DFT results

We ran HSE on the (100) facet of tetragonal HfGeTe [P4/nmm, #129] (7.7 Å thick film) (remark: doubtful: it includes the strain energy of another functional's geometry) and found that its surface energy γ is 1.22 J/m². When the (0001) facet of hexagonal CaAu3Zn3 [P6_3/m, #176] (10.5 Å thick film) is calculated with r²SCAN, the surface energy γ is 0.83 J/m². We ran r²SCAN on the (110) facet of tetragonal Pd5Cu4 [I4/mmm, #139] (17.0 Å thick film) and found that its surface energy γ is 1.67 J/m². We ran PET-OMat-S (machine-learned potential) on the (11-20) facet of rhombohedral La2Rh [R-3m, #166] (4.2 Å thick film) and found that its surface energy γ is 0.83 J/m². We ran r2SCAN+rVV10 on the (010) facet of monoclinic Sc2InN3 [C2/c, #15] (14.4 Å thick film) (remark: doubtful: it includes the strain energy of another functional's geometry) and found that its surface energy γ is 2.54 J/m². We ran HSE on the (110) facet of orthorhombic Ga3PAs2 [C222_1, #20] (5.3 Å thick film) (remark: doubtful: the cells may differ in a second way, such as a distortion that only some of them made, so their differences needn't come from the stated change) and found that its surface energy γ is 0.90 J/m². When the (010) facet of monoclinic MgCd5Te6 [Cm, #8] (20.6 Å thick film) is calculated with MACE-MPA-0 (machine-learned potential), the surface energy γ is 0.17 J/m². We ran HSE on the (11-20) facet of rhombohedral YAgAl4Ge2 [R-3m, #166] (4.2 Å thick film) (remark: doubtful: it includes the strain energy of another functional's geometry) and found that its surface energy γ is 0.99 J/m². When the (11-20) facet of rhombohedral Cs2K2HgSb2 [R-3m, #166] (9.1 Å thick film) is calculated with r2SCAN+SOC (remark: doubtful: it includes the strain energy of another functional's geometry), the surface energy γ is 0.22 J/m². When the (100) facet of tetragonal FeCo5Zn2 [I4/mmm, #139] (3.9 Å thick film) is calculated with GGA-PBEsol, the surface energy γ is 2.17 J/m². When the (11-20) facet of hexagonal LaAuSi [P-6m2, #187] (4.3 Å thick film) is calculated with r²SCAN, the surface energy γ is 1.31 J/m². We ran GGA-PBEsol on the (010) facet of orthorhombic HfZr3NbN5 [Imm2, #44] (6.8 Å thick film) and found that its surface energy γ is 1.61 J/m².